compound	space group	case	theory	remark	result
tetragonal SiS2	I-42d	-	HSE06@PBE	-	calculated VBM–CBM gap 4.33 eV
monoclinic CsRbSnBr<sub>3</sub>I<sub>3</sub>	C2	-	PET-OMAD-S (machine-learned potential)	-	ΔE<sub>f</sub> -1.20 eV atom⁻¹
orthorhombic VNbO<sub>4</sub> (vanadium niobium oxide)	Pmma	-	GGA-PBEsol	-	net magnetic moment μ 0.33 μB/atom
SrMn2As2	P-3m1	Al substituting for As, 1 in 12	GGA-PBEsol	not the ground state	DOS within ~0.4 eV of E<sub>F</sub> 0.820 states/eV per atom; spin polarization ratio near the Fermi energy -12.74 %; total spin moment per cell 28.11 μB; maximum local spin moment 2.855 μB